DFT results

Compound & Space group & Case & Theory & Remark & Result \\
\hline
product complex of the gas-phase reaction RuCp2 + SiH(OSiH3)3 → RuHCp + Si(OSiH3)3(cyclo[CHCHCHCHCH]) & - & singlet; second reactant: a molecular model of a hydride; surface modeled: silica & ωB97X-D3(BJ) & - & Ru-C distance (bond that the reaction breaks) 2.12 Å; Ru-C Mayer bond order (bond that the reaction breaks) 2.45; Si-H distance (bond that the reaction breaks) 2.47 Å; Si-H Mayer bond order (bond that the reaction breaks) 0.03; Ru-H distance (bond that the reaction forms) 1.58 Å; Ru-H Mayer bond order (bond that the reaction forms) 0.73 \\
gas-phase silylation Ru(MeCp)2 + SiH4 → Ru(MeCp)(SiH3) + MeCpH & - & MeCpH: 1-methylcyclopentadiene & ωB97X-D3(BJ) & - & Ru-C distance (reacting bond in the first reactant) 2.16 Å; Ru-C Mayer bond order (reacting bond in the first reactant) 2.42; Hirshfeld charge on the Ru in the first reactant 0.30 e; H-Si distance (reacting bond in the second reactant) 1.48 Å; H-Si Mayer bond order (reacting bond in the second reactant) 0.96 \\
product complex of the gas-phase protolysis Ru(EtCp)2 + CH3OH → Ru(CH3O)(EtCp) + EtCpH & - & singlet; EtCpH: 1-ethylcyclopentadiene & ωB97X-D3(BJ) & - & Ru-C distance (bond that the reaction breaks) 2.10 Å; Ru-C Mayer bond order (bond that the reaction breaks) 2.42; H-O distance (bond that the reaction breaks) 2.24 Å; H-O Mayer bond order (bond that the reaction breaks) 0.00; Ru-O distance (bond that the reaction forms) 2.05 Å; Ru-O Mayer bond order (bond that the reaction forms) 0.64 \\
gas-phase reaction Ru(C2H5)Cp(CO)2 + cyclo[NHSiH2NHSiH2] → Ru(NHSiH2NHSiH2CH2CH3)Cp(CO)2 & - & second reactant: a molecular model of a silazane ring of two Si; surface modeled: silicon nitride & ωB97X-D3(BJ) & - & Ru-C distance (broken bond, in the product) 4.65 Å; Ru-C Mayer bond order (broken bond, in the product) 0.00; Ru-N distance (new bond in the product) 2.07 Å; Ru-N Mayer bond order (new bond in the product) 0.73; Si-C distance (new bond in the product) 1.87 Å; Si-C Mayer bond order (new bond in the product) 1.08 \\
gaseous Ru(CO)2⁻ & - & doublet, anion of: dicarbonylruthenium & ωB97X-D3(BJ) & - & Ru-C distance (center to ligand) 1.844 Å; C-Ru-C angle 123 degrees \\
the transition state of the gas-phase protolysis Ru(dmpd)2 + HCl → Ru(dmpd)Cl + Hdmpd & - & singlet path, step 2 of 2; Hdmpd: 2,4-dimethyl-1,3-pentadiene, dmpd: 2,4-dimethylpentadienyl & ωB97X-D3(BJ) & - & Ru-C distance (bond that the reaction breaks) 2.19 Å; Ru-C Mayer bond order (bond that the reaction breaks) 2.09; H-Cl distance (bond that the reaction breaks) 2.23 Å; H-Cl Mayer bond order (bond that the reaction breaks) 0.14; Ru-Cl distance (bond that the reaction forms) 3.29 Å; Ru-Cl Mayer bond order (bond that the reaction forms) 0.22 \\
product complex of the gas-phase protolysis Ru(dmpd)2 + HCl → Ru(dmpd)Cl + Hdmpd & - & singlet; Hdmpd: 2,4-dimethyl-1,3-pentadiene, dmpd: 2,4-dimethylpentadienyl & ωB97X-D3(BJ) & - & Ru-C distance (bond that the reaction breaks) 2.16 Å; Ru-C Mayer bond order (bond that the reaction breaks) 2.24; H-Cl distance (bond that the reaction breaks) 2.58 Å; H-Cl Mayer bond order (bond that the reaction breaks) 0.00; Ru-Cl distance (bond that the reaction forms) 2.40 Å; Ru-Cl Mayer bond order (bond that the reaction forms) 0.86 \\
gas-phase ligand exchange RuCp2 + AlCl3 → RuCpCl + AlCpCl2 & - & - & ωB97X-D3(BJ) & - & Ru-C distance (reacting bond in the first reactant) 2.17 Å; Ru-C Mayer bond order (reacting bond in the first reactant) 2.44; Hirshfeld charge on the Ru in the first reactant 0.30 e; Al-Cl distance (reacting bond in the second reactant) 2.07 Å; Al-Cl Mayer bond order (reacting bond in the second reactant) 1.27; Hirshfeld charge on the Al in the second reactant 0.54 e \\
gaseous RuMeF⁻ & - & quartet, anion of: fluoro(methyl)ruthenium & ωB97X-D3(BJ) & a structure keeps a stray imaginary mode & Ru-C distance 2.121 Å; Ru-F distance 1.995 Å; C-Ru-F angle 178 degrees \\
gas-phase reaction RuCp2 + Si(OH)(NH2)3 → Ru(OSi(NH2)3)Cp + CpH & - & second reactant: a molecular model of a silanol on nitride; surface modeled: silicon nitride & ωB97X-D3(BJ) & - & Ru-C distance (reacting bond in the first reactant) 2.17 Å; Ru-C Mayer bond order (reacting bond in the first reactant) 2.44; Hirshfeld charge on the Ru in the first reactant 0.30 e; H-O distance (reacting bond in the second reactant) 0.96 Å; H-O Mayer bond order (reacting bond in the second reactant) 0.94 \\
gaseous RuMeF3⁻ & - & quartet, anion of: trifluoro(methyl)ruthenium & ωB97X-D3(BJ) & - & Ru-C distance 2.069 Å; shortest Ru-F distance (center to ligand) 1.905 Å; longest Ru-F distance (center to ligand) 1.971 Å; smallest C-Ru-F angle 89 degrees; largest C-Ru-F angle 165 degrees; smallest F-Ru-F angle 92 degrees \\
product complex of the gas-phase protolysis RuCp2 + HI → RuCpI + CpH & - & multiplicity: singlet & ωB97X-D3(BJ) & - & Ru-C distance (bond that the reaction breaks) 2.13 Å; Ru-C Mayer bond order (bond that the reaction breaks) 2.38; H-I distance (bond that the reaction breaks) 2.69 Å; H-I Mayer bond order (bond that the reaction breaks) 0.00; Ru-I distance (bond that the reaction forms) 2.70 Å; Ru-I Mayer bond order (bond that the reaction forms) 0.78 \\
the transition state of the gas-phase reaction Ru(C2H5)Cp(CO)2 + SiH(NH2)3 → RuHCp(CO)2 + Si(NH2)3(CH2CH3) & - & singlet path; second reactant: a molecular model of a hydride on nitride; surface modeled: silicon nitride & ωB97X-D3(BJ) & - & Ru-C distance (breaking bond) 2.20 Å; Ru-C Mayer bond order (breaking bond) 0.60; Si-H distance (breaking bond) 2.04 Å; Si-H Mayer bond order (breaking bond) 0.14; Ru-H distance (forming bond) 1.56 Å; Ru-H Mayer bond order (forming bond) 0.79 \\
gas-phase protolysis Ru(C2H5)Cp(CO)2 + CH3CH(CH3)OH → Ru(CH3CH(CH3)O)Cp(CO)2 + C2H6 & - & - & ωB97X-D3(BJ) & - & Ru-C distance (reacting bond in the first reactant) 2.13 Å; Ru-C Mayer bond order (reacting bond in the first reactant) 0.91; Hirshfeld charge on the Ru in the first reactant 0.33 e; H-O distance (reacting bond in the second reactant) 0.96 Å; H-O Mayer bond order (reacting bond in the second reactant) 0.98 \\
gas-phase protolysis Ru(C2H5)Cp(CO)2 + H2O2 → Ru(OOH)Cp(CO)2 + C2H6 & - & - & ωB97X-D3(BJ) & - & Ru-C distance (reacting bond in the first reactant) 2.13 Å; Ru-C Mayer bond order (reacting bond in the first reactant) 0.91; Hirshfeld charge on the Ru in the first reactant 0.33 e; H-O distance (reacting bond in the second reactant) 0.97 Å; H-O Mayer bond order (reacting bond in the second reactant) 0.98 \\
reactant complex of the gas-phase reaction Ru(C2H5)Cp(CO)2 + SiCl(OSiH3)3 → RuCpCl(CO)2 + Si(OSiH3)3(CH2CH3) & - & singlet; second reactant: a molecular model of a chloride; surface modeled: silica & ωB97X-D3(BJ) & - & Ru-C distance (bond that the reaction breaks) 2.13 Å; Ru-C Mayer bond order (bond that the reaction breaks) 0.92; Si-Cl distance (bond that the reaction breaks) 2.04 Å; Si-Cl Mayer bond order (bond that the reaction breaks) 1.17; Ru-Cl distance (bond that the reaction forms) 4.81 Å; Ru-Cl Mayer bond order (bond that the reaction forms) 0.00 \\
transition state of the gas-phase protolysis Ru(EtCp)(dmpd) + N2H4 → Ru(NH2NH)(dmpd) + EtCpH & - & singlet path; EtCpH: 1-ethylcyclopentadiene, dmpd: 2,4-dimethylpentadienyl & ωB97X-D3(BJ) & - & Ru-C distance (breaking bond) 2.46 Å; Ru-C Mayer bond order (breaking bond) 0.80; H-N distance (breaking bond) 1.31 Å; H-N Mayer bond order (breaking bond) 0.37; Ru-N distance (forming bond) 2.05 Å; Ru-N Mayer bond order (forming bond) 0.96 \\
cubic copper & #225 & Ru_Cu + C_i defect complex, 108 atoms in the defect-free supercell & r2SCAN & - & Ru-C distance (in the most stable configuration found) 1.84 Å \\
the reactant complex of the gas-phase ligand exchange Ru(CH3)Cp(CO)2 + AlH3 → RuHCp(CO)2 + AlH2(CH3) & - & singlet & ωB97X-D3(BJ) & - & Ru-C distance (bond that the reaction breaks) 2.13 Å; Ru-C Mayer bond order (bond that the reaction breaks) 0.88; Al-H distance (bond that the reaction breaks) 1.59 Å; Al-H Mayer bond order (bond that the reaction breaks) 0.95; Ru-H distance (bond that the reaction forms) 3.69 Å; Ru-H Mayer bond order (bond that the reaction forms) 0.00 \\
transition state of the gas-phase protolysis Ru(dmpd)2 + HCOOH → Ru(HCOO)(dmpd) + Hdmpd & - & singlet path; Hdmpd: 2,4-dimethyl-1,3-pentadiene, dmpd: 2,4-dimethylpentadienyl & ωB97X-D3(BJ) & - & Ru-C distance (breaking bond) 2.11 Å; Ru-C Mayer bond order (breaking bond) 2.81; H-O distance (breaking bond) 1.24 Å; H-O Mayer bond order (breaking bond) 0.47; Ru-O distance (forming bond) 2.13 Å; Ru-O Mayer bond order (forming bond) 0.46 \\
intermediate of the gas-phase protolysis Ru(EtCp)(dmpd) + HCl → Ru(EtCp)Cl + Hdmpd & - & singlet, whose only reacting bonds are the old Ru-C and the new H-C; Hdmpd: 2,4-dimethyl-1,3-pentadiene, dmpd: 2,4-dimethylpentadienyl & ωB97X-D3(BJ) & - & Ru-C distance (bond that the reaction breaks) 2.12 Å; Ru-C Mayer bond order (bond that the reaction breaks) 2.61; H-Cl distance (bond that the reaction breaks) 2.09 Å; H-Cl Mayer bond order (bond that the reaction breaks) 0.27; Ru-Cl distance (bond that the reaction forms) 3.59 Å; Ru-Cl Mayer bond order (bond that the reaction forms) 0.10 \\
transition state of the gas-phase protolysis Ru(EtCp)2 + HCl → Ru(EtCp)Cl + EtCpH & - & singlet path; EtCpH: 1-ethylcyclopentadiene & ωB97X-D3(BJ) & - & Ru-C distance (breaking bond) 2.17 Å; Ru-C Mayer bond order (breaking bond) 2.07; H-Cl distance (breaking bond) 2.12 Å; H-Cl Mayer bond order (breaking bond) 0.17; Ru-Cl distance (forming bond) 3.29 Å; Ru-Cl Mayer bond order (forming bond) 0.21 \\
product complex of the gas-phase ligand exchange Ru(C2H5)Cp(CO)2 + AlI3 → RuCpI(CO)2 + Al(C2H5)I2 & - & multiplicity: singlet & ωB97X-D3(BJ) & - & Ru-C distance (bond that the reaction breaks) 5.81 Å; Ru-C Mayer bond order (bond that the reaction breaks) 0.00; Al-I distance (bond that the reaction breaks) 2.66 Å; Al-I Mayer bond order (bond that the reaction breaks) 0.62; Ru-I distance (bond that the reaction forms) 2.66 Å; Ru-I Mayer bond order (bond that the reaction forms) 0.77 \\
transition state of the gas-phase protolysis Ru(C2H5)Cp(CO)2 + H2O2 → Ru(OOH)Cp(CO)2 + C2H6 & - & singlet PES & ωB97X-D3(BJ) & - & Ru-C distance (breaking bond) 2.35 Å; Ru-C Mayer bond order (breaking bond) 0.49; H-O distance (breaking bond) 1.37 Å; H-O Mayer bond order (breaking bond) 0.30; Ru-O distance (forming bond) 2.25 Å; Ru-O Mayer bond order (forming bond) 0.35 \\
product complex of the gas-phase reaction Ru(EtCp)2 + SiH(NH2)3 → RuH(EtCp) + Si(NH2)3(cyclo[C(CH2CH3)CHCHCHCH]) & - & singlet; second reactant: a molecular model of a hydride on nitride; surface modeled: silicon nitride & ωB97X-D3(BJ) & - & Ru-C distance (bond that the reaction breaks) 2.11 Å; Ru-C Mayer bond order (bond that the reaction breaks) 2.48; Si-H distance (bond that the reaction breaks) 2.51 Å; Si-H Mayer bond order (bond that the reaction breaks) 0.00; Ru-H distance (bond that the reaction forms) 1.57 Å; Ru-H Mayer bond order (bond that the reaction forms) 0.76 \\
transition state of the gas-phase reaction Ru(C2H5)Cp(CO)2 + SiF(OSiH3)3 → RuCpF(CO)2 + Si(OSiH3)3(CH2CH3) & - & singlet path; second reactant: a molecular model of a fluoride; surface modeled: silica & ωB97X-D3(BJ) & - & Ru-C distance (breaking bond) 3.02 Å; Ru-C Mayer bond order (breaking bond) 0.14; Si-F distance (breaking bond) 1.83 Å; Si-F Mayer bond order (breaking bond) 0.61; Ru-F distance (forming bond) 2.55 Å; Ru-F Mayer bond order (forming bond) 0.16 \\
gaseous Ru(CO)(PH3)⁺ & - & doublet, cation of: carbonyl(phosphine)ruthenium & ωB97X-D3(BJ) & - & Ru-C distance 1.833 Å; Ru-P distance 2.235 Å; C-Ru-P angle 87 degrees \\
gas-phase ligand exchange Ru(C2H5)Cp(CO)2 + AlCl3 → Ru(C2H5)Cl(CO)2 + AlCpCl2 & - & - & ωB97X-D3(BJ) & - & Ru-C distance (reacting bond in the first reactant) 2.25 Å; Ru-C Mayer bond order (reacting bond in the first reactant) 1.82; Hirshfeld charge on the Ru in the first reactant 0.33 e; Al-Cl distance (reacting bond in the second reactant) 2.07 Å; Al-Cl Mayer bond order (reacting bond in the second reactant) 1.27; Hirshfeld charge on the Al in the second reactant 0.54 e \\
intermediate of the gas-phase ligand exchange RuCp2 + Al(CH3)3 → Ru(CH3)Cp + Al(CH3)2Cp & - & in the singlet state, with the new bonds and those yet to be cleaved & ωB97X-D3(BJ) & - & Ru-C distance (bond that the reaction breaks) 2.31 Å; Ru-C Mayer bond order (bond that the reaction breaks) 0.93; Al-C distance (bond that the reaction breaks) 2.10 Å; Al-C Mayer bond order (bond that the reaction breaks) 0.61; Ru-C distance (bond that the reaction forms) 2.23 Å; Ru-C Mayer bond order (bond that the reaction forms) 0.53 \\
transition state of the gas-phase ligand exchange Ru(CH3)Cp(CO)2 + AlH3 → RuH(CH3)(CO)2 + AlH2Cp & - & step 1 of 2 on the singlet surface & ωB97X-D3(BJ) & - & Ru-C distance (bond that the reaction breaks) 2.27 Å; Ru-C Mayer bond order (bond that the reaction breaks) 1.24; Al-H distance (bond that the reaction breaks) 1.60 Å; Al-H Mayer bond order (bond that the reaction breaks) 0.78; Ru-H distance (bond that the reaction forms) 2.36 Å; Ru-H Mayer bond order (bond that the reaction forms) 0.14 \\
transition state of the gas-phase reaction RuCp2 + Si(CH3)(OSiH3)3 → Ru(CH3)Cp + Si(OSiH3)3(cyclo[CHCHCHCHCH]) & - & singlet path; second reactant: a molecular model of a methyl; surface modeled: a low-k organosilicate & ωB97X-D3(BJ) & another of the model's groups binds in the highest saddle, which may lie too low & Ru-C distance (breaking bond) 2.24 Å; Ru-C Mayer bond order (breaking bond) 1.04; Si-C distance (breaking bond) 2.24 Å; Si-C Mayer bond order (breaking bond) 0.58; Ru-C distance (forming bond) 2.28 Å; Ru-C Mayer bond order (forming bond) 0.56 \\
gas-phase reaction Ru(cyclo[CHCHCHCHN])(EtCp) + Si(OH)4 → Ru(cyclo[CHCHCHCHN])(OSi(OH)3) + EtCpH & - & second reactant: a molecular model of a silanol, in a model with no Si-H; surface modeled: silica; EtCpH: 1-ethylcyclopentadiene & ωB97X-D3(BJ) & - & Ru-C distance (reacting bond in the first reactant) 2.16 Å; Ru-C Mayer bond order (reacting bond in the first reactant) 2.51; Hirshfeld charge on the Ru in the first reactant 0.31 e; H-O distance (reacting bond in the second reactant) 0.96 Å; H-O Mayer bond order (reacting bond in the second reactant) 0.94 \\